Compound	Space group	System	Method	Result
ordered Ta0.25Nb0.75As0.25P0.75	Cm, no. 8	at 20 GPa	r2SCAN	distance from arsenic to the furthest atom in its first coordination sphere 2.539 Å; relative volume change -8.361 %
ordered AlP0.25As0.25Sb0.5	Cm, no. 8	+1.5% uniaxial strain along [001]	HSE06	distance from arsenic to the furthest atom in its first coordination sphere 2.492 Å; average Poisson strain -0.364 %
In3GaAl4SbAs7	Pm	+1.2% biaxial strain in the (100) plane	HSE06	distance from arsenic to the furthest atom in its first coordination sphere 2.654 Å; strain perpendicular to the (100) plane -0.919 %
As2Bi3SbY6	C2/m, no. 12	-3% uniaxial strain along [100]	r2SCAN	distance from arsenic to the furthest atom in its first coordination sphere 2.991 Å; average Poisson strain 0.548 %